DFT results

Crystal & Case & Functional & Remark & lg(k/s⁻¹) of the lowest-barrier H⁺ hop to a different O at 400 °C, charge state +1 \\
\hline
a-In$_{2}$O$_{3}$ with interstitial H & mean over sites & HISS + transition-state theory with r2SCAN prefactors & a learned potential made the glass; not checked against measurements; leaves out hops that are too fast for the theory, which lowers the mean & 8.7 \\